2H-LiNbSe2 (P6_3/mmc); r2SCAN+rVV10; average volume per atom 18.1 A^3/atom
Rh2O3 (R-3m); r2SCAN; ΔH_f -0.64 eV atom⁻¹ [experiment: Rh2O3 (phase not stated): formation enthalpy = -383 kJ/mol (298 K)]
Cs2Bi4S7 (C2/m); r2SCAN+rVV10; ρ 5.69 g/cc; formation energy ΔE_cp relative to the most competing phases -1 meV per atom; energy of cohesion 3.33 eV atom⁻¹
Fe4BeB (P4/nbm); r2SCAN; maximum local magnetic moment 2.61 Bohr magnetons; μ_0M_s 1.97 T; Fermi-level spin polarization magnitude 38 %; ferromagnetic stabilization energy relative to the lowest competing magnetic order 165 meV per magnetic atom
Cu2MgS2 (P-3m1); r2SCAN+rVV10; ρ 4.68 g/cc; formation energy ΔE_cp relative to the most competing phases 61 meV per atom; energy of cohesion 4.00 eV atom⁻¹
AgCaTeF (P4/nmm); vdW-DF-cx; theoretical band gap 1.40 eV
CaNb2N2 (R-3m), compare: mixture; PBEsol against the same mixture; PBEsol energy relative to the mixture of competing phases 57 meV per atom
BeMoO4 (I-4); r2SCAN+U; ΔH_f -2.27 eV atom⁻¹
Cs4FeCr3O8 (P-4); r2SCAN+U; maximum local magnetic moment 3.66 Bohr magnetons; μ_0M_s 0.16 T; Fermi-level spin polarization magnitude 100 %; ferromagnetic stabilization energy relative to the lowest competing magnetic order -105 meV per magnetic atom
ScB3C (Cmmm); r2SCAN; ρ 3.01 g/cc; formation energy ΔE_cp relative to the most competing phases 184 meV per atom; energy of cohesion 6.43 eV atom⁻¹; density of states at the Fermi level 0.21 per eV per atom
U2WOs2 (Cmcm); r2SCAN; shear modulus 86 GPa; tensile modulus 225 GPa
NiF3 (C2/c); r2SCAN+U; ρ 4.50 g/cc; formation energy ΔE_cp relative to the most competing phases 18 meV per atom; density of states at the Fermi level 0.03 per eV per atom